First-principles data

PBEsol gives CuTi3Hf3Te2 in #189 a cell volume per atom of 19 Å³ per atom.